r²SCAN gives a neutral O vacancy in Tl4Ru4O13 (Pmma) (O-rich) a formation energy of 1.43 eV.
r²SCAN predicts that a neutral nitrogen-site vacancy in B₁₃C₃N₁₂ (No. 164) (N-rich) has a formation energy of 6.41 eV.
r²SCAN predicts that a neutral nitrogen-site vacancy in CuBaN (No. 15) (N-rich) has a formation energy of 1.89 eV.
r²SCAN predicts that a neutral O vacancy in CaZnOS (P63mc) (O-rich) has a formation energy of 5.09 eV.
r2SCAN+rVV10 predicts that a neutral tellurium-site vacancy in Bi₃Sc₄Te (No. 65) (Te-rich) has a formation energy of 4.21 eV.
r²SCAN gives a neutral N vacancy in CuW2N3 (P-6m2) (N-rich) a formation energy of 2.38 eV.
r²SCAN gives a neutral oxygen-site vacancy in ThSc₈Ca₃O₁₆ (No. 4) (O-rich) a formation energy of 6.66 eV.
r²SCAN predicts that a neutral cobalt-site vacancy in AlPt₆Co₃Nb₂₀ (No. 10) (Co-rich) has a formation energy of 2.41 eV.
r²SCAN gives a neutral copper-site vacancy in CuAg₂PSe₄ (No. 82) (Cu-rich) a formation energy of 0.25 eV.
r²SCAN predicts that a neutral Ga vacancy in CuBe2GaSe4 (I-4) (Ga-rich) has a formation energy of 3.55 eV.
r2SCAN+rVV10 gives a neutral sulfur-site vacancy in Zr₄HfSc₇Ba₄AsS₂₃ (No. 1) (S-rich) a formation energy of 4.14 eV.
r²SCAN predicts that a neutral oxygen-site vacancy in Cs₄BeAl₃Ti₃O₁₆As (No. 1) (O-rich) has a formation energy of 2.40 eV.
r²SCAN predicts that a neutral sulfur-site vacancy in ThCuLuS₄ (No. 91) (S-rich) has a formation energy of 3.85 eV.
r2SCAN+U predicts that a neutral nickel-site vacancy in FeNi₁₄CaO₁₆ (No. 65) (Ni-rich) has a formation energy of 0.96 eV.
r²SCAN predicts that a neutral aluminum-site vacancy in AlLu₃O₆ (No. 148) (Al-rich) has a formation energy of 13.10 eV.
HSE06 gives a neutral oxygen-site vacancy in W₂Zn₃TeO₁₂ (No. 13) (O-rich) a formation energy of 1.83 eV.
r2SCAN+rVV10 gives a neutral copper-site vacancy in Al₂Cu₂Te₃Se (No. 5) (Cu-rich) a formation energy of 0.18 eV.
r2SCAN+rVV10 gives a neutral mercury-site vacancy in Hg₂Ag₂Zr₁₅Sb (No. 166) (Hg-rich) a formation energy of 3.83 eV.
r²SCAN gives a neutral carbon-site vacancy in W₂TaTiC₄ (No. 164) (C-rich) a formation energy of -0.54 eV.
PBEsol gives a neutral oxygen-site vacancy in Zr₃₆SiO₃₆ (No. 8) (O-rich) a formation energy of 4.00 eV.
r²SCAN predicts that a neutral C vacancy in Ta5NbC6 (C2/m) (C-rich) has a formation energy of 0.45 eV.
r²SCAN predicts that a neutral oxygen-site vacancy in Ti₂MnLaO₆ (No. 137) (O-rich) has a formation energy of 6.13 eV.
r²SCAN predicts that a neutral nitrogen-site vacancy in TaBe₃N₃ (No. 187) (N-rich) has a formation energy of 4.49 eV.
r2SCAN+rVV10 gives a neutral silver-site vacancy in HfAgCsTe₃ (No. 11) (Ag-rich) a formation energy of 0.63 eV.